First-principles data

When trigonal AlGaInN₃ [No. 156] is calculated with GGA-PBE (remark: without LO-TO splitting), the ω_max(Γ) is 739 cm-1.
When orthorhombic TiLaGe₂ [No. 63] is calculated with SevenNet-l3i5 (machine-learned potential) (remark: without LO-TO splitting), the ω_max(Γ) is 225 cm-1.